PET-MAD-S 1.6 (machine-learned potential) run on SnZr₃GeC₃ (space group R3m) (remark: doubtful: the cell and its end members may not have kept one structure) finished: mixing energy relative to Sn₄GeC₃ and Zr₄GeC₃ in the P4̄3m structure = 59.64 meV atom⁻¹
GGA-PBE run on Sn₂Zr₂GeC₃ (space group Cmm2) (remark: doubtful: the cell and its end members may not have kept one structure) finished: mixing energy relative to Sn₄GeC₃ and Zr₄GeC₃ in the P4̄3m structure = 46.29 meV atom⁻¹